bare C54-TiSi2(001), HfCl4 adsorbed on a full inhibitor layer of butanal (bound by butanal → C4H7O* + H*; 3.8 per nm²), 1.57 nm² cell by optB88-vdW//r²SCAN+rVV10 (remark: not checked against measurements; the inhibitors move aside, over an unknown barrier; the slab has a lower form) → molecular adsorption energy (negative if bound) -1.70 eV
bare Ru(0001), bis(ethylcyclopentadienyl)ruthenium adsorbed on a full inhibitor layer of 1,2,4-triazole (bound by triazole → C2H3N3*; 3.8 per nm²), 1.57 nm² cell by optB88-vdW//r²SCAN+rVV10 (remark: not checked against measurements) → molecular adsorption energy (negative if bound) -0.96 eV
clean (100)-oriented TiN surface, MoCl5 adsorbed on a full inhibitor layer of ethanol (bound by EtOH → C2H5O* + ½ H2; 6.7 per nm²), less one molecule per cell,, 1.78 nm² cell by rev-vdW-DF2//r²SCAN+rVV10 (remark: not checked against measurements) → molecular adsorption energy (negative if bound) -2.02 eV
a-SiO2 slab with 4.1 surface OH per nm², tricarbonyl(trimethylenemethane)ruthenium adsorbed on a full inhibitor layer of (tert-butyl)(dimethylamino)dimethylsilane (bound by SiMe2(tBu)(NMe2) + H* → SiC6H15* + C2H7N; 2.1 per nm²), less one molecule per cell,, 1.45 nm² cell by r²SCAN+rVV10 (remark: not checked against measurements; one patch of a glass that a learned potential made; the slab has a lower form) → molecular adsorption energy (negative if bound) -0.66 eV